Simulation summary

Formula  Space group  System  Functional  Remark  Cell volume per atom [Å³/atom]
CoPtRu5Ta5  Imm2  -  GGA-PBEsol  -  15.0
Au5Os4  I4/mmm  -  PET-OMat-S (machine-learned potential)  -  16.3
cadmium tin phosphide chalcopyrite  -  (100) biaxial strain, ε = +1%  PET-OMat-S (machine-learned potential)  -  26.5
CuNdSn3  I4mm  -  HSE12  not the ground state  24.7
AlGa4In2Sb7  R3m  -  GGA-PBEsol  -  30.4
CrPt2Cd  P4/mmm  +2.4% uniaxial strain along [110]  MACE-MPA-0 (machine-learned potential)  -  16.2
F6LiOs  R-3  -  GGA-PBEsol  doubtful: two programs disagree under PBEsol  13.5
Zr2CrMnCo2  Cmcm  -  HSE  doubtful: it relaxed to a cell whose proportions differ from the given one's by over 8%  17.1